Simulation summary

formula & symmetry & system & functional & result \\
\hline
Y3Sn & Pm-3m & - & DFT-r2SCAN & largest local moment 0.54 μB; J$_{s}$ 0.25 T; magnitude of the spin polarization at the Fermi level 40 %; energy of the lowest non-ferromagnetic order relative to the ferromagnetic state 28.9 meV per magnetic atom \\
Be$_{2}$CoV & I4/mmm & spin-paired calculation & DFT-r2SCAN & enthalpy of formation -0.03 eV atom⁻¹ \\